First-principles data

rock-salt RbI (space group Fm-3m)
functional: HSEsol
formation energy: -1.63 eV/atom
measured: formation enthalpy = -81 kcal/mol (293 K)

Ba₂MgZn₃Bi₄ (space group C222)
functional: r²SCAN+rVV10
volume: 29.5 Å³/atom